Computed values

## Ca2AlCrF10 [P-1]
HSE06 results
formation energy from the elements: -3.7 eV/atom

## InGeTe3 [P-31m]
HSE06+D3(BJ) results
formation energy from the elements: -0.2 eV/atom